{"compound": "bare W(110)", "system": "tetrakis(dimethylamido)hafnium adsorbed on a full inhibitor layer of thiophene (bound by thiophene → C4H4S*; 2.7 per nm²), 1.48 nm² cell, gas at 10 Pa", "method": "transition-state theory on r²SCAN+rVV10", "remark": "not checked against measurements; with estimated vibrations", "log10 of the equilibrium fractional coverage of the molecular (non-dissociated) precursor state at 250 °C, ignoring its reactions": -6.6}
{"compound": "non-crystalline SiO2 with 4.1 surface OH groups per square nanometer", "system": "Mo(CO)6 adsorbed on a full inhibitor layer of benzotriazole (bound by benzotriazole + OH* → C6H4N3* + H2O; 2.1 per nm²), 1.45 nm² surface unit cell, gas-phase pressure of 10 Pa", "method": "transition-state theory on rev-vdW-DF2//r²SCAN+rVV10", "remark": "not checked against measurements; one patch of a glass that a learned potential made; the slab has a lower form; with estimated vibrations", "log10 of the equilibrium fractional coverage of the molecular (non-dissociated) precursor state at 250 °C, ignoring its reactions": -7.7}
{"compound": "clean Ru(0001)", "system": "tricarbonyl(trimethylenemethane)ruthenium adsorbed on a full inhibitor layer of 1,3-dimethylimidazol-2-ylidene (bound by IMe → C5H7N2* + ½ H2; 3.8 per nm²), less one molecule per cell,, 1.57 nm² surface unit cell, gas-phase pressure of 10 Pa", "method": "transition-state theory on r²SCAN+rVV10", "remark": "not checked against measurements; the adsorbed precursor has a lower state, perhaps behind a barrier; with estimated vibrations", "log10 of the equilibrium fractional coverage of the molecular (non-dissociated) precursor state at 250 °C, ignoring its reactions": -6.1}
{"compound": "clean (100) surface of TiN", "system": "1,2,4-triazole adsorbed, 1.16 nm² surface unit cell, gas-phase pressure of 10 Pa", "method": "transition-state theory on r²SCAN+rVV10", "remark": "not checked against measurements", "log10 of the equilibrium fractional coverage of the molecular (non-dissociated) precursor state at 250 °C, ignoring its reactions": -2.3}
{"compound": "a-Si3N4 surface bearing 4.3 NH2 groups and 4.3 NH groups per nm²", "system": "(cyclopentadienyl)tris(dimethylamido)hafnium adsorbed on a full inhibitor layer of hexafluoroacetylacetone (enol) (bound by Hhfac + NH2* → C5HO2F6* + NH3; 1.7 per nm²), less one molecule per cell,, 1.16 nm² surface unit cell, gas-phase pressure of 10 Pa", "method": "transition-state theory on optB88-vdW//r²SCAN+rVV10", "remark": "not checked against measurements; one patch of a glass that a learned potential made; the slab has a lower form; with estimated vibrations", "log10 of the equilibrium fractional coverage of the molecular (non-dissociated) precursor state at 250 °C, ignoring its reactions": -2.7}
{"compound": "clean Cu(111)", "system": "trichloro(cyclopentadienyl)hafnium adsorbed on a full inhibitor layer of acetylacetone (enol) (bound by Hacac → C5H7O2* + ½ H2; 2.7 per nm²), less one molecule per cell,, 1.48 nm² surface unit cell, gas-phase pressure of 10 Pa", "method": "transition-state theory on rev-vdW-DF2//r²SCAN+rVV10", "remark": "not checked against measurements; the inhibitors move aside, over an unknown barrier; with estimated vibrations", "log10 of the equilibrium fractional coverage of the molecular (non-dissociated) precursor state at 250 °C, ignoring its reactions": -8.2}